DFT results

We ran vdW-DF on Ge3Si5C5Sn3 (P3m1) and found that its density of electronic states g(E) within roughly 0.4 eV on either side of the Fermi level is 0.147 states/eV per atom. We ran PBE+D3(BJ) on AlB7N8 (P-6m2) (at 6 GPa) and found that its volumetric change is -11.96 %. We ran GGA-PBE on YSc3In3N7 (I4mm, no. 107) (remark: without LO-TO splitting) and found that its highest-frequency Γ mode without LO–TO splitting is 634 cm-1. When CaGa2As2 (P2_1/c, no. 14) is calculated with PET-OMat-S (machine-learned potential), the cell volume per atom is 23.5 Å³/atom. When ordered Ga0.5Al2.5N2As (P3m1, no. 156) is calculated with GGA-PBE, the lattice parameter a is 3.399 Å, the cell length c is 17.23 Å, the volumetric mass density is 3.954 g/cm^3, the average nearest-neighbor distance is 2.011 Å, the shortest As–neighbor distance in the first coordination shell is 2.331 Å and the longest As bond length in the first coordination shell is 2.497 Å. When AuCuSn2 (R-3) (+2% biaxial strain in the (0001) plane, other dimensions held) is calculated with PET-MAD-S 1.6 (machine-learned potential), the strain-induced change in total energy is 9.120 meV/atom and the average of the two in-plane principal stresses (tension taken as positive) is 3.341 GPa. We ran HSE on ordered Sc0.5Al0.5N (P3m1, no. 156) (+1.5% uniaxial strain along [0001]) and found that its calculated energy gap is 4.40 eV. We ran GGA-PBE on YFe2B2 (I4/mmm, no. 139) (-4.5% biaxial strain in the (100) plane) and found that its density of electronic states g(E) within roughly 0.2 eV on either side of the Fermi level is 0.739 states/eV per atom, its spin polarization near EF is -40.20 %, its max. atomic spin moment ms is 0.715 μB, its strain-induced change in total energy is 44.73 meV/atom and its average of the two in-plane principal stresses (tension taken as positive) is -13.38 GPa.